| Formula | Space group | Case | Theory | Calculated band gap [eV] |
|---|---|---|---|---|
| AgCrS$_{2}$ | R3m | -2% uniaxial deformation along [0001] | r²SCAN | 1.2 |